DFT results

transition-state theory on r2SCAN+rVV10 (no better than guessing on published processes) gives the initial uptake of HfCl4 after the inhibitor diethyl sulfide (100 Pa; a full layer wherever it stays) on clean Cu(111) vs. amorphous SiO$_{2}$ with 4.1 OH/nm² (under 10 Pa of precursor) (remark: this method missed its lab check on sticking probabilities; first steps on ideal surfaces, not a film's selectivity; one patch of a glass that a learned potential made; the limits are for a further step that takes 1 s or no time; the slab has a lower form; this approach missed its lab check on selectivity; uptake on Cu(111) is rough) a lower limit of log10 of the uptake-rate ratio Cu(111)/SiO$_{2}$ at 150 °C of -3.0, a lower limit of log10 of the uptake-rate ratio Cu(111)/SiO$_{2}$ at 250 °C of -7.5, a lower limit of log10 of the uptake-rate ratio Cu(111)/SiO$_{2}$ at 350 °C of -7.1, an upper bound for the uptake rate on Cu(111) relative to that on SiO$_{2}$, as log10, at 150 °C of 0.0, an upper bound for the uptake rate on Cu(111) relative to that on SiO$_{2}$, as log10, at 250 °C of 0.0 and an upper bound for the uptake rate on Cu(111) relative to that on SiO$_{2}$, as log10, at 350 °C of 0.0.